Task: estimate the PET-MAD-S 1.6 (machine-learned potential) result for ordered Ir2Si0.5Ge0.5 (#31) (applied [100]–[001] shear of +3.6%).
Answer: strain energy per atom 6.154 meV per atom and shear stress component 3.911 GPa

Q: What does r2SCAN+D3(BJ)-ATM give for Na2CaHfTe4 (#10) (+2% (010) biaxial strain)?
A: The strain energy per atom is 4.903 meV per atom and the mean in-plane stress σ_∥ (positive = tensile) is 1.272 GPa.

Task: estimate the SCAN result for MgZnSSe (R3m) (+2% biaxial strain in the (10-10) plane).
Answer: strain energy per atom 5.279 meV per atom and mean in-plane stress σ_∥ (positive = tensile) 1.996 GPa

Task: estimate the PBEsol result for β-lithium orthotantalate (uniaxial ε_[100] = -3%, ε_⊥ = 0).
Answer: strain energy per atom 4.639 meV per atom and uniaxial normal stress (compression negative) -4.916 GPa

Q: What does SevenNet-0 (machine-learned potential) give for Co6GaAl5 (#65) (-0.5% (001) biaxial strain)?
A: The strain energy per atom is 0.339 meV per atom and the mean in-plane stress σ_∥ (positive = tensile) is -0.909 GPa.

Q: What does PET-OMat-S (machine-learned potential) give for Fe2Pt2Ni3 (Cmmm) (+0.5% uniaxial strain along [100])?
A: The strain energy per atom is 0.196 meV per atom and the uniaxial normal stress (compression negative) is 1.065 GPa.

Q: What does PBEsol give for In7P5As2 (#119) (+3% (100) biaxial strain)?
A: The strain energy per atom is 17.32 meV per atom and the mean in-plane stress σ_∥ (positive = tensile) is 3.445 GPa.

Task: estimate the PBEsol result for ordered Sn0.1875Ge0.75Si0.0625 (#160) (+1.6% (0001) biaxial strain) (remark: doubtful).
Answer: strain energy per atom 5.360 meV per atom

Q: What does r2SCAN give for L12 TiPt3 (#221) (-2% strain applied along the [110] axis)?
A: The strain energy per atom is 6.624 meV per atom and the uniaxial normal stress (compression negative) is -7.345 GPa.

Task: estimate the PBEsol result for Al4Se4TeS (#25) (-1.5% (100) biaxial strain).
Answer: strain energy per atom 2.520 meV per atom and mean in-plane stress σ_∥ (positive = tensile) -0.942 GPa

Task: estimate the PET-OMAD-S (machine-learned potential) result for ZrMo2SiC4 (#156) (+1% (11-20) biaxial strain).
Answer: strain energy per atom 2.102 meV per atom and mean in-plane stress σ_∥ (positive = tensile) 2.708 GPa

Q: What does CHGNet 0.3.0+D3(BJ) (machine-learned potential) give for HgZn4S2Te3 (#8) (-2.25% biaxial strain in (001), no Poisson relaxation)?
A: The strain energy per atom is 7.178 meV per atom and the mean in-plane stress σ_∥ (positive = tensile) is -2.140 GPa.

Q: What does MACE-MPA-0 (machine-learned potential) give for Cu4O3 (#141) (+0.75% strain applied along the [100] axis)?
A: The strain energy per atom is 0.187 meV per atom and the uniaxial normal stress (compression negative) is 0.647 GPa.

Q: What does SevenNet-l3i5 (machine-learned potential) give for Ge2Te5 (#12) (applied [100]–[010] shear of +3.6%)?
A: The strain energy per atom is 0.822 meV per atom and the shear stress component is 0.230 GPa.

Q: What does r2SCAN give for Bi3SbV4O16 (#3) (+1.6% biaxial strain in (100), no Poisson relaxation)?
A: The strain energy per atom is 2.941 meV per atom and the mean in-plane stress σ_∥ (positive = tensile) is 2.513 GPa.

Task: estimate the SOGGA result for Hg5ZnS2Te4 (#156) (+1% strain applied along the [1-100] axis).
Answer: strain energy per atom 0.301 meV per atom and uniaxial normal stress (compression negative) 0.378 GPa

Task: estimate the r2SCAN result for Pd3In7 (#229) (+2.4% strain applied along the [001] axis).
Answer: strain energy per atom 4.287 meV per atom and uniaxial normal stress (compression negative) 2.691 GPa

Q: What does PBEsol+D3(BJ) give for RbCaH3 (Pm-3m) (+0.8% biaxial strain in the (001) plane)?
A: The strain energy per atom is 0.474 meV per atom and the mean in-plane stress σ_∥ (positive = tensile) is 0.542 GPa.

Q: What does PBEsol give for Ba2TlPCl2 (#187) (+4.5% biaxial strain in (0001), no Poisson relaxation)?
A: The strain energy per atom is 26.23 meV per atom and the mean in-plane stress σ_∥ (positive = tensile) is 2.669 GPa.

Task: estimate the SevenNet-0 (machine-learned potential) result for Cd5HgS3TeSe2 (#8) (-2.4% biaxial strain in (001), no Poisson relaxation).
Answer: strain energy per atom 10.46 meV per atom and mean in-plane stress σ_∥ (positive = tensile) -2.537 GPa

Q: What does MACE-MPA-0 (machine-learned potential) give for barium zincate (#152) (+1% strain applied along the [0001] axis)?
A: The strain energy per atom is 0.414 meV per atom and the uniaxial normal stress (compression negative) is 0.751 GPa.

Q: What does MEAM (force field) give for CrCo2 (#63) (+1% (001) biaxial strain)?
A: The strain energy per atom is 1.822 meV per atom and the mean in-plane stress σ_∥ (positive = tensile) is 2.716 GPa.

Task: estimate the PBEsol result for PtIn2GeO6 (#146) (+3.6% strain applied along the [0001] axis).
Answer: strain energy per atom 4.706 meV per atom and uniaxial normal stress (compression negative) 3.749 GPa

Task: estimate the r2SCAN+D3(BJ) result for InBi4Se7 (#164) (+1% (0001) biaxial strain).
Answer: strain energy per atom 1.032 meV per atom and mean in-plane stress σ_∥ (positive = tensile) 0.643 GPa